According to v2-sregTM, the neutral hydrogen interstitial ($\mathrm{H_{i}}$) in trigonal Ca$_{2}$Cu$_{2}$Mg (space group P$\bar{3}$m1, trigonal) (30-site supercell) has a density of states N(E) averaged over approximately E$_{F}$ ± 0.4 eV of 0.644 states/eV per atom. At the DFT-PBEsol level, Ni substituting for Au in CaMg2Au2 (space group P2/m) (1 in 12) shows a density of states N(E) averaged over approximately E$_{F}$ ± 0.4 eV of 0.467 states/eV per atom. According to BEEF-vdW, a vanadium-for-tantalum substitution (site 4 of 4) in rhombohedral MoS$_{10}$Ta$_{4}$ (space group R3m, rhombohedral) (dopant: V, 8.33%) (remark: doubtful) has a density of states N(E) averaged over approximately E$_{F}$ ± 0.4 eV of 0.476 states/eV per atom, a near-E$_{F}$ spin polarization of -3.66 % and a net spin magnetisation per cell of 2.455 Bohr magnetons. At the TM level, a neutral La vacancy in LaZrTaN3 (space group P21/m) (24-atom cell) shows a density of states N(E) averaged over approximately E$_{F}$ ± 0.4 eV of 0.347 states/eV per atom. At the WC level, a neutral missing antimony atom ($\mathrm{v_{Sb}}$) in orthorhombic La$_{4}$SSbSe$_{2}$ (space group Imma, orthorhombic) (32-site supercell) shows a density of states N(E) averaged over approximately E$_{F}$ ± 0.4 eV of 0.604 states/eV per atom. At the AM05 level, rhombohedral Co$_{4}$O$_{8}$Sr (space group R$\bar{3}$m, rhombohedral) shows a density of states N(E) averaged over approximately E$_{F}$ ± 0.4 eV of 0.788 states/eV per atom, a near-E$_{F}$ spin polarization of -45.32 % and a largest atomic spin magnetic moment of 0.429 Bohr magnetons. According to DFT-PBEsol, Cd substituting for In in YCo2In (space group Pmma) (1 in 8) has a density of states N(E) averaged over approximately E$_{F}$ ± 0.4 eV of 1.161 states/eV per atom, a near-E$_{F}$ spin polarization of -48.08 %, a net spin magnetisation per cell of 17.89 Bohr magnetons and a largest atomic spin magnetic moment of 1.414 Bohr magnetons. According to hybrid DFT (HSE06), tetragonal Co$_{3}$Fe$_{2}$ (space group I4/mmm, tetragonal) has a density of states N(E) averaged over approximately E$_{F}$ ± 0.4 eV of 0.218 states/eV per atom, a near-E$_{F}$ spin polarization of -4.55 % and a largest atomic spin magnetic moment of 3.216 Bohr magnetons. At the DFT (LDA) level, Al substituting for B (site 1 of 3) in YB4 (space group P4/mbm) (1 in 32) shows a density of states N(E) averaged over approximately E$_{F}$ ± 0.4 eV of 0.129 states/eV per atom. At the SCAN level, hexagonal CN$_{2}$Nb$_{2}$W (space group P$\bar{6}$m2, hexagonal) shows a density of states N(E) averaged over approximately E$_{F}$ ± 0.4 eV of 0.230 states/eV per atom. At the BEEF-vdW level, a palladium-for-nickel substitution ($\mathrm{Pd_{Ni}}$) in hexagonal CuIn$_{5}$Ni$_{6}$ (space group P$\bar{6}$m2, hexagonal) (1/18 substitution) shows a density of states N(E) averaged over approximately E$_{F}$ ± 0.4 eV of 0.544 states/eV per atom. At the hybrid DFT (HSE06) level, Ni substituting for Au in Y3AuZn2 (space group P-3m1) (1 in 6) shows a density of states N(E) averaged over approximately E$_{F}$ ± 0.4 eV of 0.543 states/eV per atom.